Computed values

DFT-r2SCAN gives Ag$_{2}$Tl$_{2}$SeS (P2$_{1}$/m, #11) (SL with (m, n) = (2, 2)) (remark: doubtful) a conduction-band effective mass of 0.19 m_0.

DFT-PBEsol gives Ta$_{2}$YLaO$_{8}$ (Cm, #8) (SL with (m, n) = (1, 1)) a conduction-band effective mass of 1.16 m_0.

HISS+SOC predicts that CdI2-type platinum(IV) oxide has a conduction-band effective mass of 0.89 m_0.

DFT-PBEsol predicts that WMoBa$_{2}$O$_{8}$ (I-4, #82) (SL with (m, n) = (1, 1)) has a conduction-band effective mass of 1.80 m_0.

LDA+U gives PtNiO$_{4}$ (P-3m1, #164) (SL with (m, n) = (1, 1)) (remark: doubtful: the gap is so narrow that the bands may be inverted) a conduction-band effective mass of 0.88 m_0.

DFT-r2SCAN predicts that ZnMgSr$_{2}$P$_{2}$F$_{2}$ (P-4m2, #115) (SL with (m, n) = (1, 1)) has a conduction-band effective mass of 0.39 m_0.

DFT-r2SCAN gives Ag2AlGaS4 (P3m1) (2 + 2 superlattice) a conduction-band effective mass of 0.44 m_0.

GLLB-SC gives MgSr$_{3}$Se$_{2}$S$_{2}$ (P4mm, #99) (SL with (m, n) = (2, 2)) a conduction-band effective mass of 0.45 m_0.